- InCsCl4 (P42/nmc, #137), -2.25% biaxial strain in the (001) plane, other dimensions held: DFT (PBEsol) mean electron effective mass 0.56 electron masses
- MoTiCaO6 (P312, #149): DFT (PBEsol) mean electron effective mass 2.42 electron masses
- AlIn5P6 (Cm, #8), +3% uniaxial strain along [001]: r2SCAN+D3(BJ) mean electron effective mass 0.10 electron masses
- calcium-ferrite-type Co2CaO4: r2SCAN meta-GGA mean electron effective mass 1.87 electron masses
- Pb2HfTiO6 (Fm-3m): DFT (PBEsol) (remark: doubtful) mean electron effective mass 0.76 electron masses
- ordered Ca0.5Sr0.5TiO3 (P4/mmm, #123): DFT (PBEsol) mean electron effective mass 0.53 electron masses
- Sc2InGa3N6 (Pm): DFT (PBEsol) mean electron effective mass 0.22 electron masses
- ordered Mg0.6Zn0.4O (R-3m, #166), at 2 GPa: PBE+U mean electron effective mass 0.32 electron masses
- InNaO2 (R-3m, #166), +2.4% biaxial strain in the (0001) plane: revPBE+D3 mean electron effective mass 0.26 electron masses
- ZnMnCdSe3 (Imm2, #44): DFT-LDA (remark: not the ground state; doubtful: the gap is so narrow that the bands may be inverted) mean electron effective mass 0.24 electron masses
- Ga5P4As (I-4): DFT (PBEsol) (remark: doubtful) mean electron effective mass 0.31 electron masses
- ordered Ge0.2Si0.8C (I-4, #82), on the lattice of SnSi4C5: DFT (PBEsol) (remark: doubtful) mean electron effective mass 0.31 electron masses
- Ta2SnMgO8 (Amm2, #38), +1% biaxial strain in the (010) plane, other dimensions held: DFT (PBE) mean electron effective mass 1.07 electron masses
- ordered In0.5GaAl0.5O3 (Cm, #8), at 12 GPa: r2SCAN meta-GGA mean electron effective mass 0.27 electron masses
- NbTaO5 (P2/m, #10): LAK (remark: doubtful) mean electron effective mass 0.75 electron masses
- KAs4O6I (P6/mmm), +1.5% biaxial strain in the (0001) plane: DFT (PBEsol) mean electron effective mass 0.36 electron masses
- ordered KTa0.5Nb0.5O3 (P4/mmm, #123), at 8 GPa: WC (remark: doubtful) mean electron effective mass 0.39 electron masses
- AgAlO2 (R3m), at 4.5 GPa: DFT-LDA mean electron effective mass 0.37 electron masses
- Bi3LaO8 (Cm, #8): r2SCAN meta-GGA mean electron effective mass 1.72 electron masses
- Ga2In4P3As3 (Cm, #8): DFT-LDA (remark: doubtful: the gap is so narrow that the bands may be inverted) mean electron effective mass 0.02 electron masses
- BiAuSSe (R3m, #160), at 3 GPa: vdW-DF-cx mean electron effective mass 0.23 electron masses
- ordered Sn0.25Ge0.25Si0.5O2 (C2, #5): revPBE mean electron effective mass 0.66 electron masses
- Cd4SSeTe2 (P3m1): r2SCAN meta-GGA mean electron effective mass 0.10 electron masses
- Mg3PAs (Cmme, #67): DFT (PBE) mean electron effective mass 0.29 electron masses
- CuAgAl2Cl8 (P-4, #81): DFT (PBE) mean electron effective mass 0.48 electron masses
- SnMg2Se3 (P-3m1, #164): r2SCAN meta-GGA mean electron effective mass 0.28 electron masses
- ordered ZnS0.5Se0.5 (P3m1, #156), +2% biaxial strain in the (0001) plane, other dimensions held: PW91 mean electron effective mass 0.13 electron masses
- Al3PAs2 (C222, #21): DFT-LDA mean electron effective mass 0.30 electron masses
- GaAl5As6 (Pmm2): DFT-LDA (remark: doubtful) mean electron effective mass 0.34 electron masses
- Ti2ZrPb3O9 (Cmm2, #35), +4.5% shear strain between [010] and [100]: PBE+U mean electron effective mass 0.35 electron masses
- CaCO3 (Pnma), +1.6% biaxial strain in the (001) plane: r2SCAN meta-GGA mean electron effective mass 1.37 electron masses
- ordered GaTe0.375Se0.375S0.25 (Pm, #6), +2.25% shear strain between [100] and [010]: PBE+D3(BJ) mean electron effective mass 0.14 electron masses